Calculated properties

Compound	System	Functional	Remark	Lowest segregation energy, referenced to a substitutional site in bulk Mo (negative values favour segregation) [eV]
Y at the Σ9 (221)[1-10] symmetric tilt grain boundary in bcc Mo	one solute atom per 0.89 nm²	DFT (r2SCAN)	this method missed its lab check	-2.62